compound, symmetry, case, method, remark, result
YOs2GeAs, "I4mm, #107", -, r2SCAN+SOC, -, average DOS within approximately ±0.2 eV of the Fermi level 0.391 states/eV per atom
BaIrGa2, R-3m, -, rev-vdW-DF2, -, average DOS within approximately ±0.2 eV of the Fermi level 0.714 states/eV per atom; Fermi velocity averaged over the Fermi surface 5.110 10⁵ m/s
Heusler TiPd2Sn, -, -, r2SCAN-L, -, average DOS within approximately ±0.2 eV of the Fermi level 0.622 states/eV per atom; Fermi velocity averaged over the Fermi surface 3.421 10⁵ m/s
Ti3MoRu4, "P4/mmm, #123", -, r2SCAN meta-GGA, -, average DOS within approximately ±0.2 eV of the Fermi level 0.508 states/eV per atom
HfAuZn2, "F-43m, #216", -, DFT (PBEsol), -, average DOS within approximately ±0.2 eV of the Fermi level 0.340 states/eV per atom; Fermi velocity averaged over the Fermi surface 6.855 10⁵ m/s
CoAlSi, "P21/m, #11", -, DFT (PBEsol), -, average DOS within approximately ±0.2 eV of the Fermi level 0.483 states/eV per atom; G_Hill 84.05 GPa; Hill Young's modulus EH 213.2 GPa; Drude plasma energy ħω_p averaged over directions 4.342 eV; direction-averaged ρλ 12.04 10⁻¹⁶ Ω m²; ν_VRH 0.268
Er3InO, Pm-3m, -, WC, "doubtful: differences from other cells or methods may come from unequal k-meshes, smearings or other settings", average DOS within approximately ±0.2 eV of the Fermi level 9.552 states/eV per atom; near-EF spin polarization -98.35 %
Hf2TaNbC4, "Cmmm, #65", -, HSE12s+SOC, -, average DOS within approximately ±0.2 eV of the Fermi level 0.253 states/eV per atom
MgY2Cu, "P4mm, #99", -, HSE06 hybrid DFT, -, average DOS within approximately ±0.2 eV of the Fermi level 0.954 states/eV per atom; Fermi velocity averaged over the Fermi surface 3.858 10⁵ m/s
Lu3SeS2, "P-3m1, #164", -, HSE06 hybrid DFT, -, average DOS within approximately ±0.2 eV of the Fermi level 0.395 states/eV per atom
Mg3SnS4, "P4/mmm, #123", -, DFT-LDA, -, average DOS within approximately ±0.2 eV of the Fermi level 0.027 states/eV per atom
TiRu3, "Pm-3m, #221", -, DFT (PBEsol), -, average DOS within approximately ±0.2 eV of the Fermi level 1.155 states/eV per atom; Fermi velocity averaged over the Fermi surface 4.332 10⁵ m/s
In3BN2P2, P-4m2, -, TM, -, average DOS within approximately ±0.2 eV of the Fermi level 0.119 states/eV per atom
Mo2Nb3N5, P-6m2, -, HSE06 hybrid DFT, -, average DOS within approximately ±0.2 eV of the Fermi level 0.318 states/eV per atom
Ag2Sn3, "P-3m1, #164", -, HSE06 hybrid DFT, -, average DOS within approximately ±0.2 eV of the Fermi level 0.325 states/eV per atom
Ti3MoN4, "P-6m2, #187", at the lattice parameters of W3MoN4, r2SCAN meta-GGA, -, average DOS within approximately ±0.2 eV of the Fermi level 0.631 states/eV per atom
TiCu5Sb, "P4/mmm, #123", -, LAK, -, average DOS within approximately ±0.2 eV of the Fermi level 0.702 states/eV per atom
AsAlNP, "P2221, #17", -, DFT-LDA, -, average DOS within approximately ±0.2 eV of the Fermi level 0.116 states/eV per atom
CSi4, "I-4m2, #119", -, r2SCAN meta-GGA, -, average DOS within approximately ±0.2 eV of the Fermi level 0.063 states/eV per atom
NbGaN2, "P3m1, #156", -, r2SCAN meta-GGA, -, average DOS within approximately ±0.2 eV of the Fermi level 0.398 states/eV per atom; Fermi velocity averaged over the Fermi surface 3.804 10⁵ m/s; Drude plasma energy ħω_p averaged over directions 3.649 eV; Drude ħω_p (ab-plane component) 3.471 eV; intraband plasma frequency ωp (E ∥ c) 3.981 eV; direction-averaged ρλ 15.48 10⁻¹⁶ Ω m²
InHf4N4, "I4/m, #87", -, TPSS, -, average DOS within approximately ±0.2 eV of the Fermi level 0.347 states/eV per atom
HfW2C3, "P-3m1, #164", at the lattice parameters of HfNb2C3, WC, -, average DOS within approximately ±0.2 eV of the Fermi level 0.484 states/eV per atom
Hf3Ru2Cu, P4/mmm, -, WC, -, average DOS within approximately ±0.2 eV of the Fermi level 0.524 states/eV per atom
Pt3SeS3Te2, P3m1, -, r2SCAN+D3(BJ), -, average DOS within approximately ±0.2 eV of the Fermi level 0.318 states/eV per atom
ScAu2Al, "Fm-3m, #225", -, HISS, -, average DOS within approximately ±0.2 eV of the Fermi level 0.349 states/eV per atom; Fermi velocity averaged over the Fermi surface 8.912 10⁵ m/s
Ti4AlC2Se, "P-6m2, #187", -, r2SCAN+SOC, -, average DOS within approximately ±0.2 eV of the Fermi level 0.245 states/eV per atom
NiZnAs, P4/nmm, -, DFT-LDA, -, average DOS within approximately ±0.2 eV of the Fermi level 0.431 states/eV per atom
Mg4La2AlInO2, I4/mmm, -, HISS, -, average DOS within approximately ±0.2 eV of the Fermi level 0.156 states/eV per atom
D022 NbPd3, "I4/mmm, #139", "(110)-plane biaxial strain: -1.5%, cell clamped out of plane", DFT (PBEsol), -, average DOS within approximately ±0.2 eV of the Fermi level 0.453 states/eV per atom; Fermi velocity averaged over the Fermi surface 4.677 10⁵ m/s; total energy per atom referenced to zero strain 11.73 meV atom⁻¹; mean in-plane normal stress in the tension-positive convention -8.741 GPa
NbFeNiSi2, "I-4m2, #119", at the lattice parameters of ZrFeNiSi2, r2SCAN+rVV10, -, average DOS within approximately ±0.2 eV of the Fermi level 0.563 states/eV per atom
MoTa2W3, "P2/m, #10", -, r2SCAN+SOC, -, average DOS within approximately ±0.2 eV of the Fermi level 0.440 states/eV per atom
ZrTa2C, "Cmmm, #65", "(001)-plane biaxial strain: +2%, cell clamped out of plane", HSE06 hybrid DFT, -, average DOS within approximately ±0.2 eV of the Fermi level 0.525 states/eV per atom; Fermi velocity averaged over the Fermi surface 4.085 10⁵ m/s; total energy per atom referenced to zero strain 18.96 meV atom⁻¹; mean in-plane normal stress in the tension-positive convention 8.897 GPa